Simulation summary

| Compound | Symmetry | Method | Remark | E_mix (ref. V3Sn and V3Al, both Pm-3n) [meV per atom] |
|---|---|---|---|---|
| V6AlSn | #200 | OFR2 | doubtful: it includes the strain energy of another functional's geometry | 4.352 |